{"formula": "Cu2Ga2Te3S", "sg": "C2", "case": "at 300 K", "xc": "r2SCAN+rVV10", "lattice thermal conductivity within one 100 nm grain (a) [W/(m K)]": 3.6, "lattice thermal conductivity within one 100 nm grain (b) [W/(m K)]": 3.9, "lattice thermal conductivity within one 100 nm grain (c) [W/(m K)]": 3.8}
{"formula": "GaAl3As4", "sg": "P-43m", "case": "hole transport", "xc": "r2SCAN + spin-orbit coupling", "Seebeck coefficient at 300 K (doping 1e+18 per cm³) [μV/K]": 487, "Seebeck coefficient at 300 K (doping 1e+19 per cm³) [μV/K]": 293, "Seebeck coefficient at 300 K (doping 1e+20 per cm³) [μV/K]": 131, "Seebeck coefficient at 300 K (doping 1e+21 per cm³) [μV/K]": 48}